SnSe(010) (Cmcm) grown on cubic Si(100) by r2SCAN+rVV10 => shortest film–substrate distance 2.35 Å, interface dipole barrier -0.910 eV
MoS2 on BiTeBr by r2SCAN+rVV10 => Eb 12.8 meV/Å², d_interlayer 3.37 Å, interfacial dipole step ΔV 0.0213 eV
F-43m GaAs(110) on Fm-3m SrTe(100) by r2SCAN+rVV10 with HSE06 band edges => valence band offset Ev(GaAs) − Ev(SrTe) 0.184 eV, conduction band offset Ec(GaAs) − Ec(SrTe) -0.708 eV
tetragonal W5Si3(110) contact on trigonal HfSe2(0001) by r2SCAN+rVV10 with HSE06 band edges (remark: this method failed a lab check: a barrier's change between two metals on one substrate) => Ec − EF at the interface 0.174 eV, EF − Ev at the interface 0.825 eV
hexagonal Y12Mn5C15 in P-62m by r²SCAN => enthalpy of formation -0.44 eV atom⁻¹
orthorhombic Ag3AsS4(010)/orthorhombic Y3TaO7(110) junction by r2SCAN+rVV10 with HSE06 band edges => valence band offset Ev(Ag3AsS4) − Ev(Y3TaO7) 1.97 eV, conduction band offset Ec(Ag3AsS4) − Ec(Y3TaO7) -1.51 eV
cubic TiC(100) grown on cubic LuNiSb(100) by r2SCAN+rVV10 (remark: this method failed a lab check: work of separation) => work of separation W_sep 1.87 J/m2
fcc Al(111) grown on tetragonal Ni2B(101) by r2SCAN+rVV10 => work of separation W_sep 4.07 J/m2, shortest film–substrate distance 2.23 Å, work function of Al minus that of Ni2B -0.864 eV
interface between Mn and amorphous HfSiO4 by r2SCAN with HSE06 band edges (remark: a learned potential made the glass; doubtful) => EF − Ev at the interface 4.38 eV
MAX-phase Ti2AlN(0001) grown on fcc Al(111) by r2SCAN+rVV10 => work of separation W_sep 3.95 J/m2, shortest film–substrate distance 2.59 Å, work function of Ti2AlN minus that of Al 0.751 eV
tetragonal XeIF7(110) grown on kesterite Cu2ZnSnS4(001), lattice match 2 by r2SCAN+rVV10 => work of separation W_sep 0.855 J/m2, shortest film–substrate distance 1.98 Å, interface dipole barrier 4.68 eV
orthorhombic AlTaO4(010)/hexagonal BeO(11-20) junction by r2SCAN+rVV10 with HSE06 band edges => valence band offset Ev(AlTaO4) − Ev(BeO) 0.263 eV, conduction band offset Ec(AlTaO4) − Ec(BeO) -4.35 eV
orthorhombic TlF3(010) grown on hexagonal MoTe2(0001) by r2SCAN+rVV10 => work of separation W_sep 0.565 J/m2, shortest film–substrate distance 2.98 Å, interface dipole barrier 2.75 eV
cubic ZrN(100) grown on cubic BAs(110) by r2SCAN+rVV10 (remark: this method failed a lab check: work of separation) => work of separation W_sep 1.67 J/m2
Fe(110) bonded to La-terminated La2SiO5(010) (X1 oxyorthosilicate structure) by r2SCAN+rVV10 with HSE06 band edges => Ec − EF at the interface 2.21 eV
C15 YPt2(111) grown on orthorhombic Mo2C(010) by r2SCAN+rVV10 => work of separation W_sep 3.84 J/m2, shortest film–substrate distance 2.06 Å, work function of YPt2 minus that of Mo2C -0.447 eV
I-42d AgAlS2(101) on Cmc21 HfGeTe4(010) by r2SCAN+rVV10 with HSE06 band edges => valence band offset Ev(AgAlS2) − Ev(HfGeTe4) -1.35 eV, conduction band offset Ec(AgAlS2) − Ec(HfGeTe4) 1.19 eV
orthorhombic Sb2S3(100)/cubic ZnSe(110) junction by r2SCAN+rVV10 with HSE06 band edges => valence band offset Ev(Sb2S3) − Ev(ZnSe) -0.595 eV, conduction band offset Ec(Sb2S3) − Ec(ZnSe) -1.15 eV
fcc Ag(110) contact on orthorhombic YAlO3(100) by r2SCAN+rVV10 with HSE06 band edges (remark: this method failed a lab check: a barrier's change between two metals on one substrate) => Ec − EF at the interface 3.14 eV, EF − Ev at the interface 4.21 eV
F-43m GaSb(110) on Cc Cu2GeS3(010) by r2SCAN+rVV10 with HSE06 band edges => valence band offset Ev(GaSb) − Ev(Cu2GeS3) 0.371 eV, conduction band offset Ec(GaSb) − Ec(Cu2GeS3) -0.245 eV
Cmcm TaB(001) on Fm-3m CaO(100) by r2SCAN+rVV10 => shortest film–substrate distance 1.98 Å, interface dipole barrier 2.71 eV
rock-salt KF(100) grown on tetragonal CuGaS2(101) by r2SCAN+rVV10 => work of separation W_sep 0.350 J/m2, shortest film–substrate distance 1.87 Å, interface dipole barrier -1.58 eV
Pnma Ni2Si(001) on R3m KBrO3(11-20) by r2SCAN+rVV10 (remark: this method failed a lab check: work of separation) => work of separation W_sep 1.62 J/m2
CsCl-type TmTl(111) grown on orthorhombic InS(010) by r2SCAN+rVV10 (remark: this method failed a lab check: work of separation) => work of separation W_sep 2.19 J/m2
Fm-3m Al(100) on Pnnm OsAs2(101) by r2SCAN+rVV10 with HSE06 band edges (remark: this method failed a lab check: a barrier's change between two metals on one substrate) => Ec − EF at the interface 0.575 eV, EF − Ev at the interface 0.679 eV
P63/mmc Ti(0001) on P-6m2 WC(10-11), fit 3 by r2SCAN+rVV10 => work of separation W_sep 5.46 J/m2, shortest film–substrate distance 2.18 Å, work function of Ti minus that of WC 0.503 eV
lithiowodginite (LiTa3O8) by r²SCAN => crystal density 8.18 g/cm3, energy relative to competing phases -10 meV atom⁻¹, cohesive energy 7.02 eV atom⁻¹
In2Se3-tet on WS2 by r2SCAN+rVV10 with HSE06 band edges => conduction band offset Ec(In2Se3-tet) − Ec(WS2) -0.173 eV
Hf3C2S in P63/mmc by r²SCAN => crystal density 11.61 g/cm3, energy relative to competing phases -7 meV atom⁻¹, cohesive energy 7.57 eV atom⁻¹, DOS at EF 0.15 per eV per atom
tetragonal SrMoO4(112) grown on trigonal La2O3(0001) by r2SCAN+rVV10 => work of separation W_sep 1.10 J/m2, shortest film–substrate distance 2.25 Å, interface dipole barrier 0.452 eV
fcc Au(110) grown on monoclinic YNbO4(22-1), lattice match 2 by r2SCAN+rVV10 (remark: this method failed a lab check: work of separation) => work of separation W_sep 0.800 J/m2
fcc Pt(111) grown on cubic LaSn3(100), lattice match 4 by r2SCAN+rVV10 => work of separation W_sep 3.51 J/m2, shortest film–substrate distance 2.64 Å, work function of Pt minus that of LaSn3 2.51 eV